Calculated properties

perovskite-type SrHfO$_3$, (111) film at 0% biaxial strain, space group Pnma, pseudocubic axes a ≤ b ≤ c | DFT (PBEsol) (remark: the same calculation in r2SCAN+rVV10 missed its lab check; r2SCAN+rVV10 missed a lab check of how strain shifts anatase's soft mode) | frequency of the a-polarised soft phonon 123 1/cm | soft phonon frequency for polarization along b 131 1/cm | frequency of the soft mode polarized along c 131 1/cm | soft-mode fraction of the ionic dielectric constant along a 0.26 | Δε$_{soft}$/ε$_{ion}$ along b 0.12 | relative contribution of the soft mode to the lattice dielectric constant along c 0.12
wurtzite ZnO (space group P63mc), Cu on Zn's site next to N on O's site, charge +2, spin 1, about Cs symmetry, nucleus: Cu with 2 O at 1.85 Å and 1 N at 1.87 Å, part of the defect, 1.87 Å from the atom with the most spin | r²SCAN on HSE06 geometries (remark: not checked against measurements) | e²Qq/h for ⁶³Cu -27.0 MHz